SrLaAgS2Te (Cmcm, No. 63), neutral antisite S on the Ag sublattice, pure-element reservoirs, 36-atom supercell by PBEsol → formation energy 1.44 eV